First-principles data

| compound | symmetry | system | theory | remark | length of the most stretched Rh–Rh bond at 0% biaxial strain [angstrom] | length of the most stretched Rh–Rh bond at 0.8% biaxial strain [angstrom] | length of the most stretched Rh–Rh bond at 2% biaxial strain [angstrom] | length of the most stretched Rh–Rh bond at 4% biaxial strain [angstrom] | length of the most stretched Rh–Rh bond at 6% biaxial strain [angstrom] | length of the most stretched Rh–Rh bond at 8% biaxial strain [angstrom] |
|---|---|---|---|---|---|---|---|---|---|---|
| elemental rhodium | Fm3̄m | in biaxial tension in (111), equal strains in the plane, free along its normal | r²SCAN | run without spin, though a magnetic state lies lower at the highest stress | 2.687 | 2.709 | 2.741 | 2.795 | 2.848 | 2.902 |